Calculated properties

Calculations on N occupying the oxygen site in a-InGaZnO4 cooled from the melt at 270 K/ps (O position, pre-defect bond distances (Å): 1.83 (Ga), 2.02 (Zn), 2.14 (In), 2.21 (In)) with HSE06 hybrid DFT (remark: a learned potential made the glass; not checked against measurements, and a related check on crystals missed; one site in one model) yield a reaction energy of filling the O vacancy (negative if favourable) (from ½N2, charge 0 when empty and -1 when filled, Fermi level at the conduction band minimum) of -0.15 eV and a reaction energy of filling the O vacancy (negative if favourable) (from ½N2, charge +2 when empty and -1 when filled, Fermi level at the conduction band minimum) of -0.54 eV.

With scalar-relativistic LDA, we obtain for an isolated pair of neutral N and Te atoms (lowest electronic state found, relative to the separate atoms) (remark: not checked against measurements) an interaction energy (1 Å apart) of 63.49 eV, an interaction energy (1.1 Å apart) of 37.54 eV, an interaction energy (1.2 Å apart) of 20.56 eV, an interaction energy (1.3 Å apart) of 9.794 eV, an interaction energy (1.4 Å apart) of 3.173 eV and an interaction energy (1.5 Å apart) of -0.744 eV.

With a mean-field microkinetic model on rev-vdW-DF2 (worse than guessing on published processes), we obtain for the three-pulse thermal ALD process for Al3Ti with TiF4 first, AlI3 second and H2 third on Al-terminated Al3Ti(110) (doses: 10 Pa for 2 s then 100 Pa for 10 s then 100 Pa for 10 s, with 5 s purges) (remark: this model missed its lab check; no growth of Al3Ti, with solid AlF3 favoured; that may be false, as this functional puts deposition too far uphill) a net Al growth per cycle (100 °C) of 0.00 atoms/nm² and a net Ti growth per cycle (100 °C) of 0.00 atoms/nm².

Calculations on gaseous [AlMe2(SMe)]2 with PBE0-D3(BJ) yield a Al-C distance (centre to ligand) of 1.960 Å, a Al-S distance (centre to ligand) of 2.369 Å, an intrinsic atomic orbital charge on the central Al of 0.90 e, a Bader charge on the central Al of 2.31 e and a distance between the two central atoms of 3.149 Å.

With PBE0-D3(BJ)//ωB97X-D3(BJ), we obtain for gaseous GeMe3(StBu) (name: (tert-butanethiolato)trimethylgermane) (remark: not checked against measurements) a vertical ionization energy of 8.05 eV and an adiabatic ionization energy of 7.80 eV.

With transition-state theory on ωB97M-V//PBE0-D3(BJ), we obtain for the gas-phase reaction SbH2(nPr) → SbH + C3H8 (remark: not checked against measurements; the products need a change of spin) a log10 of the high-pressure rate constant in s⁻¹ (200 °C) of -6.6, a log10 of the high-pressure rate constant in s⁻¹ (300 °C) of -3.1 and a log10 of the high-pressure rate constant in s⁻¹ (400 °C) of -0.6.

Calculations on a rutile TiO2 supercell (8 formula units) with 2 Al and 2 Sb substituting for Ti atoms (lowest arrangement found, stress-free, space group Cmmm) with DFT (PBEsol) (remark: not checked against measurements) yield a lowest zone-center optical phonon (24-atom cell, no LO-TO splitting) of 102 cm-1 and a highest zone-center optical phonon (24-atom cell, no LO-TO splitting) of 785 cm-1.

Calculations on the gas-phase reaction GaMe2(OH) → GaMe2 + OH with ωB97M(2)//PBE0-D3(BJ) (remark: not checked against measurements) yield a bond dissociation enthalpy at 298 K of 462.2 kJ/mol.

Calculations on the gas-phase electron-impact dissociative ionization e + Sc(NCO)3 → Sc(NCO)2⁺ + NCO + 2e with PBE0-D3(BJ)//ωB97X-D3(BJ) (remark: not checked against measurements) yield a thermochemical threshold energy at 0 K of 11.94 eV.

Calculations on the reactant-complex minimum on the gas-phase potential energy surface for the oxidative addition Ru(CO)4 + NH3 → RuH(NH2)(CO)4 (singlet spin state) with PW6B95-D3(BJ)//ωB97X-D3(BJ) (remark: not checked against measurements) yield an enthalpy at 298 K relative to the separated reactants of -79.5 kJ/mol.

With DFT (PBEsol), we obtain for Mg_i diffusion in c-In2O3 (path: the lowest for long-range travel, charge +2) (remark: not checked against measurements) a lowest principal value of the saddle's elastic dipole less the ground state's orientation average (positive if it expands the crystal) of -1.3 eV, a middle principal value of the saddle's elastic dipole less the ground state's orientation average (positive if it expands the crystal) of 8.8 eV and a highest principal value of the saddle's elastic dipole less the ground state's orientation average (positive if it expands the crystal) of 11.6 eV.

Calculations on a Mg substitutional on Si (Mg_Si) in TaSi2 [P6_222] with r2SCAN meta-GGA (remark: not checked against measurements) yield a solution energy (against bulk Mg and bulk Si) of 1.25 eV.

With ωB97M-V without VV10//ωB97X-D3(BJ), we obtain for gaseous HfCp2(OH)2 (name: bis(cyclopentadienyl)dihydroxohafnium) a dipole moment of 1.26 D.

Calculations on an ordered alloy with Al on 1 of 4 Ga sites in GaN [P63mc] (wurtzite structure, neutral Ga3AlN4 cell of symmetry P3m1, Al fills whole (0001) planes, in tension along [0001], other stresses relaxed) with RPBE yield a true tensile stress (at 13.8% tensile strain) of 28.0 GPa and a true tensile stress (at 15% tensile strain) of 26.7 GPa.

Calculations on Cr on W's site at the 1/2⟨111⟩ edge dislocation in W [Im-3m] (Burgers vector 1/2⟨111⟩, line along ⟨112⟩, glide plane (110), one defect per 7.7 Å of line) with DFT (PBEsol) yield a distance from Cr to its nearest atom (at the core) of 2.38 Å, a Löwdin charge of Cr (at the core) of 0.29 e, a distance of its best site from the core's centre of 0.7 Å and an excess Voronoi volume of its best site in the clean core of -3.0 %.

With optB88-vdW//PBE0-D3(BJ), we obtain for the gas-phase reaction cyclo[C(CH(CH3)2)CH2CH2CH(CH3)CH2CH] → cyclo[C(CH(CH3)2)CH2CH2CH(CH3)CHCH] + H (remark: not checked against measurements) a reaction enthalpy at 298 K of 334.4 kJ/mol.

Calculations on the recoil ejection of CH3 from the surface of α-cristobalite SiO2(101) with 4.9 Si-CH3 per nm² (recoil: 4.817 eV to whole CH3, direction: outward normal, surface attachment: 1 C-Si bond, depth of group's C below highest atom: 0.70 Å, cell: 1.63 nm², temperature: 0 K, one trajectory) with r2SCAN molecular dynamics yield a gain in potential energy (at 6.97 fs) of 1.24 eV, a gain in potential energy (at 16.66 fs) of 2.82 eV, a gain in potential energy (at 28.66 fs) of 3.77 eV and a gain in potential energy (at 48.16 fs) of 4.20 eV.

Calculations on initially bare Cu(111), after adsorbing 13.7 H per nm² (0.66 nm² cell) with r2SCAN+rVV10 yield a mean Bader charge (added H bonded to 3 Cu, in an fcc hollow) of -0.29 e and a mean H-Cu bond length (added H bonded to 3 Cu, in an fcc hollow) of 1.699 Å.

With rev-vdW-DF2//r2SCAN+rVV10, we obtain for the reaction Al(hfac)* + 2 F* → Al vacancy + AlF2(hfac)(g) at a top Al atom (originally bonded to 5 F) on α-AlF3, (11-20) surface (periodic surface cell, 1.39 nm² in area) (remark: not checked against measurements) a desorption energy of the etch product of 3.72 eV.

Calculations on interstitial Mn in diamond cubic Si [Fd-3m] with HSE06 hybrid DFT (remark: a lower state may be missing; this method missed its lab check) yield a highest stable charge of 2 e and a lowest stable charge of 0.00 e.

Calculations on Y on Zr's site in monoclinic ZrO2 [P21/c] (in its lowest form at each charge) with HSE06 hybrid DFT (remark: not checked against measurements) yield a lowest principal value of the elastic dipole (positive if it expands the crystal) (charge -1, Fermi level at the valence band top) of 5.2 eV, a middle principal value of the elastic dipole (positive if it expands the crystal) (charge -1, Fermi level at the valence band top) of 8.3 eV and a highest principal value of the elastic dipole (positive if it expands the crystal) (charge -1, Fermi level at the valence band top) of 12.2 eV.

Calculations on the breaking of the silicon–silicon bond in Si(SiH3)F2-SiH3 (a molecular model of silicon) by HF together with HCl in water (with 3 extra water molecules treated explicitly, 1 mol L⁻¹ preassembled etchant, via an associative pathway) with PBE0-D3(BJ)/SMD//B3LYP-D4 (remark: this method missed its lab check; the change with temperature is unreliable) yield a log10 of the Eyring rate per bond in s⁻¹ (80 °C, 1 mol/L of preassociated etchant) of -5.1.

With r2SCAN meta-GGA, we obtain for a Ga atom (bonded to 6 O; to 5 O without the defect; 3.98 Å from the defect) at an O vacancy (charge +2; the missing O was bonded to 3 Ga; nearest metals Ga at 2.1 Å, Ga at 2.4 Å, Ga at 3.0 Å, Ga at 3.2 Å and Ga at 3.5 Å) in a-Ga2O3 (remark: not checked against measurements; a learned potential made the glass; the structure isn't a minimum in HSE06; includes a lasting rearrangement of the glass; without the cell's charged background, about 0.2 eV higher per unit of positive charge; with the core hole its sign may differ) an initial-state Ga 1s binding-energy shift (relative to its element's mean in the defect-free film) of 0.17 eV and an initial-state Ga 1s binding-energy shift (relative to the same atom without the defect) of 0.28 eV.

With r2SCAN+rVV10, we obtain for wz-ZnO with a cation-site Cd concentration of 50% (zero stress, single Zn24Cd24O48 SQS, homogeneous polarization switching via the nonpolar h-BN-like phase) (remark: not checked against measurements) a switching barrier of 56.1 meV per formula unit, an energy of the reversed state relative to the start, with the dopants left in place of 0.5 meV per formula unit and a spontaneous polarization (half the charge switched along c) of 72.5 μC/cm².